Simulation summary

* Ru + Te system (two neutral atoms in free space), lowest electronic state found, relative to the separated-atom limit: scalar-relativistic LDA (remark: not checked against measurements) interaction energy (0.8 Å apart) 630.5 eV, interaction energy (0.9 Å apart) 396.3 eV, interaction energy (1 Å apart) 255.4 eV, interaction energy (1.1 Å apart) 165.8 eV, interaction energy (1.2 Å apart) 106.6 eV, interaction energy (1.3 Å apart) 68.15 eV
* H + Cs system (two neutral atoms in free space), lowest electronic state found, relative to the separated-atom limit: scalar-relativistic LDA (remark: not checked against measurements) interaction energy (0.25 Å apart) 734.5 eV, interaction energy (0.3 Å apart) 495.8 eV, interaction energy (0.35 Å apart) 347.4 eV, interaction energy (0.4 Å apart) 252.7 eV, interaction energy (0.45 Å apart) 189.6 eV, interaction energy (0.5 Å apart) 145.8 eV
* an isolated pair of neutral Be and Ba atoms, lowest electronic state found, relative to the separate atoms: scalar-relativistic CCSD(T) (remark: not checked against measurements; less sure, as one determinant describes the pair poorly) interaction energy (0.5 Å apart) 519.6 eV, interaction energy (1.3 Å apart) 20.74 eV, interaction energy (1.4 Å apart) 14.72 eV, interaction energy (1.5 Å apart) 10.68 eV, interaction energy (1.6 Å apart) 7.946 eV, interaction energy (1.8 Å apart) 4.727 eV
* Sc + La system (two neutral atoms in free space), lowest electronic state found, relative to the separated-atom limit: scalar-relativistic r2SCAN (remark: not checked against measurements) interaction energy (0.3 Å apart) 7558.0 eV, interaction energy (0.35 Å apart) 5104.3 eV, interaction energy (0.4 Å apart) 3597.7 eV, interaction energy (0.45 Å apart) 2620.9 eV, interaction energy (0.5 Å apart) 1920.7 eV, interaction energy (0.6 Å apart) 1052.2 eV
* Fe + Xe system (two neutral atoms in free space), lowest electronic state found, relative to the separated-atom limit: scalar-relativistic MP2 (remark: not checked against measurements) interaction energy (0.5 Å apart) 2116.0 eV, interaction energy (0.6 Å apart) 1141.0 eV, interaction energy (0.7 Å apart) 669.7 eV, interaction energy (0.8 Å apart) 417.9 eV, interaction energy (0.9 Å apart) 263.9 eV, interaction energy (1 Å apart) 164.6 eV
* Xe + Hg system (two neutral atoms in free space), lowest electronic state found, relative to the separated-atom limit: scalar-relativistic MP2 (remark: not checked against measurements) interaction energy (2.8 Å apart) 0.730 eV, interaction energy (3 Å apart) 0.360 eV, interaction energy (3.25 Å apart) 0.121 eV, interaction energy (3.5 Å apart) 0.014 eV, interaction energy (3.75 Å apart) -0.028 eV
* F + Sb system (two neutral atoms in free space), lowest electronic state found, relative to the separated-atom limit: scalar-relativistic Hartree-Fock (remark: not checked against measurements) interaction energy (1.1 Å apart) 45.87 eV, interaction energy (1.2 Å apart) 25.92 eV, interaction energy (1.3 Å apart) 13.74 eV, interaction energy (1.4 Å apart) 6.435 eV, interaction energy (1.5 Å apart) 2.158 eV, interaction energy (1.6 Å apart) -0.254 eV
* Be + O system (two neutral atoms in free space), lowest electronic state found, relative to the separated-atom limit: scalar-relativistic Hartree-Fock (remark: not checked against measurements) interaction energy (0.25 Å apart) 517.3 eV, interaction energy (0.3 Å apart) 343.3 eV, interaction energy (0.35 Å apart) 238.6 eV, interaction energy (0.4 Å apart) 173.2 eV, interaction energy (0.45 Å apart) 130.7 eV, interaction energy (0.5 Å apart) 102.1 eV
* Ne + Os system (two neutral atoms in free space), lowest electronic state found, relative to the separated-atom limit: scalar-relativistic CCSD(T) (remark: not checked against measurements; lacks spin-orbit coupling, which matters here) interaction energy (1.5 Å apart) 9.246 eV, interaction energy (1.6 Å apart) 6.356 eV, interaction energy (1.8 Å apart) 2.973 eV, interaction energy (2 Å apart) 1.499 eV, interaction energy (2.2 Å apart) 0.819 eV, interaction energy (2.4 Å apart) 0.465 eV
* O + Cl system (two neutral atoms in free space), lowest electronic state found, relative to the separated-atom limit: scalar-relativistic ωB97M-V (remark: not checked against measurements) interaction energy (1.4 Å apart) -2.309 eV
* an isolated pair of neutral Be and Ne atoms, lowest electronic state found, relative to the separate atoms: scalar-relativistic r2SCAN (remark: not checked against measurements) interaction energy (0.25 Å apart) 638.9 eV, interaction energy (0.3 Å apart) 440.2 eV, interaction energy (0.35 Å apart) 322.8 eV, interaction energy (0.4 Å apart) 247.7 eV, interaction energy (0.45 Å apart) 190.9 eV, interaction energy (0.5 Å apart) 144.7 eV
* O + Xe system (two neutral atoms in free space), lowest electronic state found, relative to the separated-atom limit: scalar-relativistic PBE0 (remark: not checked against measurements) interaction energy (0.5 Å apart) 864.2 eV, interaction energy (0.6 Å apart) 493.7 eV, interaction energy (0.7 Å apart) 301.1 eV, interaction energy (0.8 Å apart) 190.0 eV, interaction energy (0.9 Å apart) 119.0 eV, interaction energy (1 Å apart) 72.57 eV
* an isolated pair of neutral Se and Cd atoms, lowest electronic state found, relative to the separate atoms: scalar-relativistic Hartree-Fock (remark: not checked against measurements) interaction energy (1.3 Å apart) 48.15 eV, interaction energy (1.4 Å apart) 31.67 eV, interaction energy (1.5 Å apart) 20.90 eV, interaction energy (1.6 Å apart) 13.73 eV, interaction energy (1.8 Å apart) 5.675 eV, interaction energy (2 Å apart) 2.144 eV
* Fe + Bi system (two neutral atoms in free space), lowest electronic state found, relative to the separated-atom limit: scalar-relativistic PBE0 (remark: not checked against measurements) interaction energy (0.8 Å apart) 487.4 eV, interaction energy (0.9 Å apart) 304.9 eV
* an isolated pair of neutral Cu and Hg atoms, lowest electronic state found, relative to the separate atoms: scalar-relativistic ωB97M-V (remark: not checked against measurements) interaction energy (2.4 Å apart) -0.286 eV
* single gas-phase pair of neutral Hf atoms, lowest electronic state found, relative to the separated-atom limit: scalar-relativistic LDA (remark: not checked against measurements; lacks spin-orbit coupling, which matters here) interaction energy (1.8 Å apart) 1.461 eV, interaction energy (2 Å apart) -2.092 eV, interaction energy (2.2 Å apart) -3.470 eV
* Zn + Bi system (two neutral atoms in free space), lowest electronic state found, relative to the separated-atom limit: scalar-relativistic PBE0 (remark: not checked against measurements) interaction energy (0.8 Å apart) 545.9 eV, interaction energy (0.9 Å apart) 337.4 eV, interaction energy (1 Å apart) 210.3 eV
* Ga + As system (two neutral atoms in free space), lowest electronic state found, relative to the separated-atom limit: scalar-relativistic LDA (remark: not checked against measurements) interaction energy (0.6 Å apart) 893.4 eV, interaction energy (0.7 Å apart) 524.1 eV, interaction energy (0.8 Å apart) 294.5 eV, interaction energy (0.9 Å apart) 169.0 eV, interaction energy (1 Å apart) 100.6 eV, interaction energy (1.1 Å apart) 61.40 eV
* an isolated pair of neutral Ar and Zr atoms, lowest electronic state found, relative to the separate atoms: scalar-relativistic r2SCAN (remark: not checked against measurements; r2SCAN's free Zr atom has a configuration that isn't the lowest in CCSD(T)) interaction energy (2.8 Å apart) 0.066 eV, interaction energy (3 Å apart) 0.009 eV
* an isolated pair of neutral O and Kr atoms, lowest electronic state found, relative to the separate atoms: scalar-relativistic LDA (remark: not checked against measurements) interaction energy (1 Å apart) 40.57 eV, interaction energy (1.1 Å apart) 22.64 eV, interaction energy (1.2 Å apart) 12.29 eV, interaction energy (1.3 Å apart) 6.369 eV, interaction energy (1.4 Å apart) 3.039 eV, interaction energy (1.5 Å apart) 1.232 eV
* S + Kr system (two neutral atoms in free space), lowest electronic state found, relative to the separated-atom limit: scalar-relativistic MP2 (remark: not checked against measurements) interaction energy (0.4 Å apart) 2119.5 eV, interaction energy (0.45 Å apart) 1571.4 eV, interaction energy (0.5 Å apart) 1160.7 eV, interaction energy (0.6 Å apart) 649.5 eV, interaction energy (0.7 Å apart) 396.7 eV, interaction energy (0.8 Å apart) 260.2 eV
* Li + Ne system (two neutral atoms in free space), lowest electronic state found, relative to the separated-atom limit: scalar-relativistic ωB97M-V (remark: not checked against measurements) interaction energy (2 Å apart) 0.229 eV, interaction energy (2.2 Å apart) 0.174 eV, interaction energy (2.4 Å apart) 0.135 eV, interaction energy (2.6 Å apart) 0.103 eV, interaction energy (2.8 Å apart) 0.076 eV
* C + W system (two neutral atoms in free space), lowest electronic state found, relative to the separated-atom limit: scalar-relativistic LDA (remark: not checked against measurements) interaction energy (0.2 Å apart) 7052.5 eV, interaction energy (0.25 Å apart) 4291.8 eV, interaction energy (0.3 Å apart) 2794.5 eV, interaction energy (0.35 Å apart) 1884.2 eV, interaction energy (0.4 Å apart) 1301.8 eV, interaction energy (0.45 Å apart) 922.5 eV
* Ar + Ta system (two neutral atoms in free space), lowest electronic state found, relative to the separated-atom limit: scalar-relativistic Hartree-Fock (remark: not checked against measurements; lacks spin-orbit coupling, which matters here) interaction energy (1.6 Å apart) 15.95 eV, interaction energy (1.8 Å apart) 7.699 eV, interaction energy (2 Å apart) 3.728 eV, interaction energy (2.2 Å apart) 1.881 eV, interaction energy (2.4 Å apart) 1.045 eV, interaction energy (2.6 Å apart) 0.669 eV
* Fe + Cd system (two neutral atoms in free space), lowest electronic state found, relative to the separated-atom limit: scalar-relativistic Hartree-Fock (remark: not checked against measurements) interaction energy (1.3 Å apart) 46.14 eV, interaction energy (1.4 Å apart) 31.34 eV, interaction energy (1.5 Å apart) 21.70 eV, interaction energy (1.6 Å apart) 15.31 eV, interaction energy (1.8 Å apart) 7.720 eV, interaction energy (2 Å apart) 4.116 eV
* Se + Tl system (two neutral atoms in free space), lowest electronic state found, relative to the separated-atom limit: scalar-relativistic MP2 (remark: not checked against measurements; lacks spin-orbit coupling, which matters here) interaction energy (1.1 Å apart) 146.9 eV, interaction energy (1.2 Å apart) 93.32 eV, interaction energy (1.3 Å apart) 59.74 eV, interaction energy (1.4 Å apart) 38.15 eV, interaction energy (1.5 Å apart) 24.01 eV, interaction energy (1.6 Å apart) 14.63 eV
* Li + Co system (two neutral atoms in free space), lowest electronic state found, relative to the separated-atom limit: scalar-relativistic MP2 (remark: not checked against measurements) interaction energy (1.4 Å apart) 2.036 eV, interaction energy (1.5 Å apart) 1.060 eV, interaction energy (1.6 Å apart) 0.319 eV, interaction energy (1.8 Å apart) -0.654 eV, interaction energy (2 Å apart) -1.142 eV
* Cr + Ta system (two neutral atoms in free space), lowest electronic state found, relative to the separated-atom limit: scalar-relativistic r2SCAN (remark: not checked against measurements) interaction energy (0.7 Å apart) 649.3 eV, interaction energy (0.8 Å apart) 362.1 eV, interaction energy (0.9 Å apart) 205.9 eV
* Sc + Sn system (two neutral atoms in free space), lowest electronic state found, relative to the separated-atom limit: scalar-relativistic ωB97M-V (remark: not checked against measurements) interaction energy (0.6 Å apart) 1029.2 eV, interaction energy (0.7 Å apart) 597.4 eV, interaction energy (0.8 Å apart) 368.1 eV, interaction energy (0.9 Å apart) 238.6 eV, interaction energy (1 Å apart) 160.2 eV, interaction energy (1.1 Å apart) 109.2 eV
* Mg + Ta system (two neutral atoms in free space), lowest electronic state found, relative to the separated-atom limit: scalar-relativistic CCSD(T) (remark: not checked against measurements; lacks spin-orbit coupling, which matters here) interaction energy (1.5 Å apart) 15.70 eV, interaction energy (1.6 Å apart) 11.38 eV, interaction energy (1.8 Å apart) 6.164 eV, interaction energy (2 Å apart) 3.001 eV, interaction energy (2.4 Å apart) 0.443 eV, interaction energy (2.6 Å apart) 0.033 eV
* Sc + Ni system (two neutral atoms in free space), lowest electronic state found, relative to the separated-atom limit: scalar-relativistic r2SCAN (remark: not checked against measurements) interaction energy (1.8 Å apart) -2.523 eV
* S + Ag system (two neutral atoms in free space), lowest electronic state found, relative to the separated-atom limit: scalar-relativistic PBE0 (remark: not checked against measurements) interaction energy (0.25 Å apart) 8051.7 eV, interaction energy (0.3 Å apart) 5352.0 eV, interaction energy (0.35 Å apart) 3712.7 eV, interaction energy (0.4 Å apart) 2595.4 eV, interaction energy (0.45 Å apart) 1861.1 eV, interaction energy (0.5 Å apart) 1371.0 eV